{"formula": "C15 LaRu2", "sg": "Fd-3m", "xc": "GGA-PBEsol", "net moment [μB/atom]": 0.00}
{"formula": "beta-KSiH₃", "case": "reaction: release_H2", "xc": "the RPA on a reaction (on r2SCAN's orbitals, with some energies from r2SCAN)", "remark": "from its rivals", "energy to give off H2 by the RPA [eV per molecule]": 0.47}
{"formula": "ordered Mg₀.₅Cd₀.₅Se", "sg": "Pmn2₁, no. 31", "case": "light: 450, lifetime: 1, gap: G0W0, bands: semilocal", "xc": "AMSET (on r2SCAN's bands)", "mobility of electrons in the cell [cm²/(V s)]": 202.3, "mobility of holes in the cell [cm²/(V s)]": 17.7}
{"formula": "CsK₂Au₃Sb₂", "sg": "R-3m, no. 166", "xc": "r2SCAN+rVV10", "volume [Å³/atom]": 31.1}
{"formula": "FeNi₉Ga₂", "sg": "P4/mmm, no. 123", "xc": "r²SCAN", "largest atomic moment [μB]": 3.19, "magnetisation [T]": 0.64, "size of the spin polarisation at Fermi level [%]": 47, "lead of parallel spins over the best other order [meV per magnetic atom]": 13.9}
{"formula": "alpha'-Sr2SiO4", "sg": "Pnma", "xc": "diffusion Monte Carlo on cohesion (with LDA's fixed nodes)", "cohesive energy by diffusion Monte Carlo [eV per atom]": 6.03}
{"formula": "Hf2TiC3", "sg": "Immm", "xc": "r²SCAN", "shear modulus [GPa]": 189, "Young's modulus [GPa]": 452}
{"formula": "CaFeOSe", "sg": "Cmc2₁, no. 36", "xc": "the RPA on formation and cohesion (on r2SCAN's orbitals)", "cohesive energy by the RPA [eV per atom]": 4.49, "formation energy by the RPA [eV per atom]": -1.84}
{"formula": "C15 ScAl2", "sg": "Fd-3m", "xc": "r²SCAN", "volume [Å³/atom]": 18.0}
{"formula": "tetragonal KCrF₃", "xc": "r2SCAN+U", "density [g/cm³]": 3.35, "energy above competing phases [meV/atom]": 47}
{"formula": "RbHgBi", "sg": "P6₃/mmc, no. 194", "xc": "r2SCAN+rVV10", "net moment [μB/atom]": 0.00}
{"formula": "Zr₄CuGe", "sg": "P4/mcc, no. 124", "xc": "r²SCAN", "volume [Å³/atom]": 19.7}
{"formula": "Ta₃Nb₂B₆(110)", "sg": "Amm2, no. 38", "xc": "r²SCAN", "surface energy [J/m2]": 3.10}
{"formula": "SrNiPdBi2", "sg": "P21/m", "case": "(103) surface, no spin", "xc": "r²SCAN", "work function [eV]": 3.75}
{"formula": "perovskite RbCaH₃", "xc": "r²SCAN", "net moment [μB/atom]": 0.00}
{"formula": "Sm₂MnTiO₆", "sg": "P2₁/c, no. 14", "xc": "HSE06", "remark": "4f levels left out", "theoretical least direct gap [eV]": 2.88}
{"formula": "ZrSeS", "sg": "P2₁/m, no. 11", "xc": "r2SCAN+rVV10", "volume [Å³/atom]": 24.4}
{"formula": "ilmenite-type CaSnO₃(10-17)", "xc": "r²SCAN", "surface energy [J/m2]": 1.10}
{"formula": "Th₃As₂N₂", "sg": "C2/m, no. 12", "xc": "r²SCAN", "volume [Å³/atom]": 22.6}
{"formula": "ScMgIn(10-10)", "sg": "P6₃/mmc, no. 194", "xc": "r²SCAN", "surface energy [J/m2]": 1.15}
{"formula": "LiHf2H6", "sg": "I4/mmm", "xc": "r²SCAN", "net moment [μB/atom]": 0.00}
{"formula": "CF₄(10-1)", "sg": "C2/c, no. 15", "case": "another termination", "xc": "r2SCAN+rVV10", "surface energy [J/m2]": 0.12}
{"formula": "pilsenite (Bi4Te3)", "sg": "R-3m", "case": "(10-17) surface", "xc": "r2SCAN+rVV10", "surface energy [J/m2]": 0.43}
{"formula": "LiV2O5", "sg": "Pmn21", "xc": "r2SCAN+U", "largest atomic moment [μB]": 0.64, "magnetisation [T]": 0.00, "lead of parallel spins over the best other order [meV per magnetic atom]": -16}